Calculated properties

HfZrO4 [Pmmn], (100) surface, 3.6 Å film
functional: PBE
E_vac − E_CBM: 2.6 eV

scheelite-type CaMoO4 [I41/a], (001) surface, 11.6 Å film
functional: MS2
E_vac − E_CBM: 4.2 eV

CdZnCl4 [C2/m], 2D sheet, 2 layers
functional: PBE+D3(BJ)
E_vac − E_CBM: 3.9 eV

hafnium oxide (HfO2), slab model of the (001) surface, about 13 Å thick
functional: PBE
E_vac − E_CBM: 2.4 eV